HfTaS2Se2 (P3m1), neutral Se-on-S antisite (next to 3 Ta), 24-atom cell
functional: rVV10
average DOS within approximately ±0.4 eV of the Fermi level: 0.366 states/eV per atom

YZr$_2$N$_3$ (I4/mmm)
functional: r²SCAN
average DOS within approximately ±0.4 eV of the Fermi level: 0.257 states/eV per atom

1T-TiSe$_2$, Te$_{Ti}$ center, substitution level 1/9
functional: HISS
average DOS within approximately ±0.4 eV of the Fermi level: 0.026 states/eV per atom

BaCa3Al8 (Cm), neutral Al vacancy (site 1 of 6), 36-atom cell
functional: HSE06
average DOS within approximately ±0.4 eV of the Fermi level: 0.421 states/eV per atom